First-principles data

Si (space group Fd-3m), interstitial Cr at the 90° Shockley partial, Burgers vector 1/6⟨112⟩, line along ⟨110⟩, glide plane (111), core structure: glide set, with the double-period reconstruction, one defect per 15.4 Å of line | r2SCAN (remark: this method missed its lab check) | Eb to the dislocation (q = +1, Eb > 0 attractive) 0.40 eV